Computed values

Crystal; Case; Method; Remark; Δ_rH(298 K) [eV]
reaction Mo(CH2CHCH2)Cp(CO)2(g) + 6 O3(g) → Mo(s) + 10 CO2(g) + 5 H2(g); -; ωB97M(2) with measured sublimation enthalpies; the same calculation in ωB97M-V missed its lab check; -49.48
reaction WOF4(g) + 4 SiH3CH3(g) → WSi2(s) + 2 SiF2(g) + CO(g) + 15/2 H2(g) + 3 CH3(g); -; ωB97M(2) with measured sublimation enthalpies and rev-vdW-DF2's formation energy of the solid; the same calculation in ωB97M-V missed its lab check; 6.75
the reaction NiCp2(g) + 1/3 Si3H8(g) → NiSi(s) + 2 CpH(g) + 1/3 H2(g); -; ωB97M(2) with measured sublimation enthalpies and rev-vdW-DF2's formation energy of the solid; the same calculation in ωB97M-V missed its lab check; -1.14
the reaction Rh(acac)(CO)2(g) + 27/2 O3(g) → Rh(s) + 7 CO2(g) + 27/2 O2(g) + 7/2 H2O(g); acac: acetylacetonate; ωB97M(2) with measured sublimation enthalpies; the same calculation in ωB97M-V missed its lab check; -54.92
reaction Ru(EtCp)(dmpd)(g) + 28 N2O(g) → Ru(s) + 14 CO2(g) + 10 H2(g) + 28 N2(g); dmpd: 2,4-dimethylpentadienyl; CCSD(T) with measured sublimation enthalpies; -; -83.11
reaction Ti(N(CH3)2)4(g) + Al(CH3)3(g) → TiAl(s) + 4 HCN(g) + 1/2 H2(g) + 7 CH4(g); -; CCSD(T) with measured sublimation enthalpies and rev-vdW-DF2's formation energy of the solid; -; 2.39
reaction of Ti(C6H6)2(g) with 2 SiCl4(g) and 4 H2(g) to give TiSi2(s), 2 C6H6(g) and 8 HCl(g); -; CCSD(T) with measured sublimation enthalpies and rev-vdW-DF2's formation energy of the solid; -; 4.23
reaction Sc(Me-amd)3(g) → Sc(s) + 3 C2H4(g) + 6 HCN(g) + 9/2 H2(g); Me-amd: N,N'-dimethylacetamidinate; ωB97M(2) with measured sublimation enthalpies; the same calculation in ωB97M-V missed its lab check; 13.82